Calculated properties

With rev-vdW-DF2//r²SCAN+rVV10, we obtain for HCl adsorbed on fluorinated wurtzite ZnO(0001), with 5.6 bridging F per nm² (coverage 0.92 per nm², reacted: split into Cl (on Zn) and H (on O), 1 Cl-H bond opened) (remark: not checked against measurements; the slab has an unscreened polarization field) a reactive adsorption energy E_ads vs. gas-phase adsorbate (more negative = stronger binding) of -1.22 eV.
Calculations on SiH3(NEt2) adsorbed on bare Ru(0001) (coverage 0.99 per nm², reacted: split into SiC4H10N (on Ru) and 3 × H (on Ru), 2 Si-H and 1 C-H bonds opened) with r²SCAN+rVV10 (remark: this method missed its lab check) yield a reactive adsorption energy E_ads vs. gas-phase adsorbate (more negative = stronger binding) of -4.51 eV.
Calculations on acetone adsorbed on hydroxylated anatase TiO2(001), with 4.7 terminal OH per nm² (coverage 0.78 per nm², reacted: C3H7O2 (with OH from the surface, on Ti)) with RPBE-D3//r²SCAN+rVV10 (remark: not checked against measurements; the real surface's reconstruction is left out; other products may be lower) yield a reactive adsorption energy E_ads vs. gas-phase adsorbate (more negative = stronger binding) of -0.61 eV.
Calculations on HF on clean TaC(100) (coverage 0.78 per nm², reacted: split into F (on Ta) and H (on Ta), 1 F-H bond opened) with rev-vdW-DF2 (remark: the same calculation in r2SCAN+rVV10 missed its lab check; other products may be lower) yield a reactive adsorption energy E_ads vs. gas-phase adsorbate (more negative = stronger binding) of -1.58 eV.
Calculations on In(CH3)3* on clean RuAl(110) (coverage 1.00 per nm², reacted: split into InCH3 (on Al and Ru) and 2 × CH3 (on Al and Ru), 2 In-C bonds opened) with rev-vdW-DF2 (remark: the same calculation in r2SCAN+rVV10 missed its lab check; other products may be lower) yield a reactive adsorption energy E_ads vs. gas-phase adsorbate (more negative = stronger binding) of -3.24 eV.
With RPBE-D3//r²SCAN+rVV10, we obtain for O3 on the chlorinated monoclinic HfO2 (-111) surface (Cl: 2.3 terminal, 6.9 bridging per nm²) (coverage 0.76 per nm², reacted: split into O2Cl (with Cl from the surface, unbound) and O (on Hf), 1 O-O bond opened) (remark: not checked against measurements; other products may be lower) a reactive adsorption energy E_ads vs. gas-phase adsorbate (more negative = stronger binding) of -0.10 eV.
With RPBE-D3//r²SCAN+rVV10, we obtain for SiCl4 adsorbed on dried amorphous SiO2, with strained, exposed Si and 1.4 free OH per nm² (coverage 0.69 per nm², reacted: split into SiCl3 (on O) and Cl (on Si), 1 Si-Cl bond opened) (remark: the same calculation in r2SCAN+rVV10 missed its lab check; one small patch, and a learned potential made the glass; the surface is metastable, as it has a lower form; other products may be lower) a reactive adsorption energy E_ads vs. gas-phase adsorbate (more negative = stronger binding) of -2.97 eV.
Calculations on SiCl2 on Si(100)-(2×1) with each dimer atom capped by a single Cl (coverage 0.85 per nm², reacted: SiCl3 (with Cl from the surface, on Si)) with HSE06-D3//r²SCAN+rVV10 (remark: not checked against measurements; other products may be lower) yield a reactive adsorption energy E_ads vs. gas-phase adsorbate (more negative = stronger binding) of -1.75 eV.
Calculations on Cl2 on clean amorphous InGaZnO4 (coverage 0.86 per nm², reacted: split into Cl (on Zn) and Cl (on O and Zn), 1 Cl-Cl bond opened) with RPBE-D3//r²SCAN+rVV10 (remark: not checked against measurements; one small patch, and a learned potential made the glass; other products may be lower) yield a reactive adsorption energy E_ads vs. gas-phase adsorbate (more negative = stronger binding) of -1.24 eV.
With RPBE-D3//r²SCAN+rVV10, we obtain for SiCl4 on the GaN(0001) surface with 3/4 ML NH2 and 1/4 ML NH3 on the top Ga atoms (coverage 0.95 per nm², reacted: split into SiNH2Cl3 (with NH2 from the surface, unbound) and Cl (on Ga), 1 Si-Cl bond opened) (remark: not checked against measurements; the slab has an unscreened polarization field; other products may be lower) a reactive adsorption energy E_ads vs. gas-phase adsorbate (more negative = stronger binding) of -1.49 eV.
With vdW-DF2, we obtain for Zr(NEtMe)4 adsorbed on TiN(111), with a full layer of O in the places of the next N, and H on one O in three (coverage 0.62 per nm², reacted: ZrC12H35N4 (with H3 from the surface, on O)) (remark: not checked against measurements; an idealized termination; other products may be lower) a reactive adsorption energy E_ads vs. gas-phase adsorbate (more negative = stronger binding) of -2.74 eV.
With vdW-DF2, we obtain for AlMe2(OiPr) adsorbed on bare W(110) (coverage 0.88 per nm², reacted: split into AlC4H10O (on W) and CH3 (on W), 1 Al-C bond opened) (remark: the same calculation in r2SCAN+rVV10 missed its lab check; counts from the monomer, though the vapour can be largely dimers; other products may be lower) a reactive adsorption energy E_ads vs. gas-phase adsorbate (more negative = stronger binding) of -1.65 eV.